Calculated properties

TiFePt2(100) surface [#139], film thickness 7.7 Å / WC (remark: doubtful) / theoretical E_gap 0.00 eV
Au3Cu(311) surface [#221], film thickness 3.6 Å / hybrid DFT (HSE06) / theoretical E_gap 0.00 eV; vs lab value: bulk Au3Cu (ordered L1_2, Pm-3m): band gap 0 eV (metallic, no gap)
CoPtNiAl(11-20) surface [#160], film thickness 8.1 Å / v2-sregTM / theoretical E_gap 0.00 eV
MgScHfFe(110) surface [#99], film thickness 8.6 Å / hybrid DFT (HSE06) / theoretical E_gap 0.00 eV